Calculated properties

Formula & Space group & Case & Method & Result & measured \\
\hline
pentavanadium octasulfide & P2/m, monoclinic & non-spin-polarized & DFT-r2SCAN & volumetric mass density 4.03 g cm⁻³; atomization energy per atom 4.65 eV per atom; DOS(E$_{F}$) 0.522 per eV per atom & V5S8 (C2/m): density = 3.9 g/cm³ (single crystal, F2/m setting, measured density) \\
Ta$_{4}$C$_{3}$N & Pm$\bar{3}$m, cubic & point defect H$_{\mathrm{i}}$ & DFT-PBEsol & binding energy of a single interstitial H atom -2.06 eV; partial atomic volume of a single added H atom 3.5 Å³; Δμ$_{tot}$ of the cell upon incorporation of a single H atom 0.00 μ_B & - \\